Calculated properties

| formula | space group | case | theory | result |
|---|---|---|---|---|
| (001) Ti<sub>2</sub>Sb surface | #139 | 22.2 Å film | PBE | work function 3.54 eV |
| Sc<sub>3</sub>Ga<sub>2</sub>AlN<sub>6</sub> | #8 | neutral missing gallium atom (site 1 of 2), 36-atom cell | r2SCAN | net spin moment of the cell 3 μB; largest spin moment on one atom 0.565 μB |
| GeSe2 | Fdd2 | (100) surface, 12.8 Å film | PBE | ionization potential 5.42 eV |
| Ga<sub>3</sub>AsSb<sub>2</sub> | #36 | - | MACE-MPA-0+D3(BJ) (machine-learned potential) | formation energy -0.16 eV/atom |